First-principles data

[r2SCAN+D3(BJ)] Mg5CdHfO8 (Immm) (remark: doubtful: it includes the strain energy of another functional's geometry): formation energy referenced to the Fm3̄m phases of Mg₆HfO₈ and Cd₆HfO₈ = 34.33 meV per atom